DFT results

1. (11-20)-oriented KLaS2 surface (R-3m), 6.4 Å film: HSE06 electron affinity 1.88 eV
2. InLiNiZr (F-43m), neutral missing Zr atom, 32-atom cell, from the pure elements: MACE-MPA-0+D3(BJ) (machine-learned potential) formation energy 1.93 eV
3. InGaAs2 (Pmc21): HSE06 theoretical smallest direct gap 0.663 eV; vs expt.: Ga0.5In0.5As (alloy, F-43m): band gap 0.72 eV (polycrystal, 300 K, direct, n = 5e16 to 2.5e18 cm-3, photoconductivity)
4. (110)-oriented Au5Ca4In surface (P4/mmm), 7.6 Å film: HISS theoretical band gap 0.00 eV
5. Al2NiO4 (I41/amd), Ta-on-Al substitution, 1 in 8: PBEsol lattice constant c 8.191 Å, mean distance from the doped site to its 6 nearest neighbours 2.024 Å, change in volume per atom 2.929 %
6. SSe3Te2Zr3 (P3m1): r²SCAN+D3(BJ) lattice constant a 3.823 Å, lattice constant c 19.06 Å
7. cubic SrTiO3 (Pm-3m), As substituting for O, 1 in 24: PBEsol (remark: doubtful: the cell's symmetry or starting geometry may have kept it from a lower structure) theoretical widest gap near the Fermi level 0.445 eV, theoretical gap between filled and empty levels 0.000 eV; vs expt.: undoped SrTiO3 (perovskite, Pm-3m): band gap 3.3 eV
8. ordered Hf0.2Ti0.8C (I4/mmm), neutral missing Ti atom (site 2 of 2), 50-atom cell, from the pure elements: PET-OMat-S (machine-learned potential) (remark: doubtful: the cell's symmetry or starting geometry may have kept it from a lower structure) formation energy 8.43 eV
9. CGe5Si2 (Cmm2): r2SCAN lattice constant a 7.493 Å, lattice constant b 7.560 Å, lattice constant c 5.322 Å
10. (110)-oriented AgHfZr surface (I4mm), 9.0 Å film: r2SCAN surface energy 1.94 J/m²
11. O3Pu2 (P-3m1): vdW-DF2 (remark: doubtful) density of states within about 0.2 eV of the Fermi level 1.496 states/eV per atom, spin polarisation near the Fermi level 100 %
12. GaAl3N4 (I-42m), neutral Al-on-Ga antisite, 40-atom cell, from the pure elements: PBEsol formation energy -1.72 eV
13. (100)-oriented VW8 surface (I4/mmm), 4.7 Å film: r2SCAN work function 3.94 eV
14. (110)-oriented Mn2SiW surface (Fm-3m), 4.1 Å film: r2SCAN (remark: doubtful: it includes the strain energy of another functional's geometry) surface energy 2.38 J/m²
15. Pt3Ni2Al (Cmmm), (010) surface, 5.8 Å film: PBEsol work function 5.27 eV
16. GeMnZr (I4/mmm): PBEsol formation energy -0.62 eV per atom
17. Ba2H2Se (P-3m1): HISS theoretical band gap 3.24 eV
18. AtBaNaO6Sr (F-43m): PBEsol bulk modulus 83 GPa
19. (110)-oriented ordered CdS0.5Se0.5 surface (I-42d), 4.2 Å film: PBEsol surface energy 0.32 J/m²
20. Al4CuPd2 (P4/mmm): PBEsol density of states within about 0.4 eV of the Fermi level 0.302 states/eV per atom
21. MoN (P63/mmc), Rh substituting for Mo (site 1 of 2), 1 in 16: PBEsol substitution energy 2.13 eV
22. BiCu4InSn2 (Pmm2): r²SCAN+SOC density of states within about 0.4 eV of the Fermi level 0.324 states/eV per atom
23. VRhSb (F-43m), neutral V vacancy, 24-atom cell: r2SCAN (remark: doubtful) density of states within about 0.4 eV of the Fermi level 0.538 states/eV per atom, spin polarisation near the Fermi level 61.56 %, net spin moment of the cell 3 μB, largest spin moment on one atom 1.139 μB
24. Ca4NPd2 (I4/mmm), H-on-N substitution, 1 in 5: r2SCAN density of states within about 0.4 eV of the Fermi level 0.434 states/eV per atom
25. CoPtZn2 (Fm-3m), (110) surface, 4.2 Å film: PBEsol surface energy 1.67 J/m²
26. PtPd6Ag (Fm-3m): LDA density of states within about 0.4 eV of the Fermi level 1.373 states/eV per atom
27. Ga4Mn5Zn (P4/mmm), Ge-on-Ga substitution (site 1 of 2), 25% Ge: TASK density of states within about 0.4 eV of the Fermi level 0.486 states/eV per atom, spin polarisation near the Fermi level -36.68 %, net spin moment of the cell 16.79 μB, largest spin moment on one atom 3.612 μB
28. SnSi4 (Imm2), Sb substituting for Sn, 1 in 10: LDA (remark: doubtful: it includes the strain energy of another functional's geometry) substitution energy 0.52 eV
29. Hf2Ti2Se7Te, sheet: r2SCAN lattice constant a 3.692 Å, lattice constant b 12.84 Å, height between the outermost atoms 3.449 Å
30. Cl6InMgV (P312): r2SCAN volume 25.7 Å³ per atom
31. GaGeIn2La6 (F222): OFR2 (remark: doubtful: it includes the strain energy of another functional's geometry) formation energy -0.59 eV per atom
32. Ca2SnTe3 (Immm): PBE0 shear modulus (Hill average) 24.81 GPa, Young's modulus (Hill average) 61.97 GPa, Poisson's ratio (Hill average) 0.249, longitudinal speed of sound in a polycrystal 3.878 km/s, transverse speed of sound in a polycrystal 2.243 km/s, elastic Debye temperature 231.9 K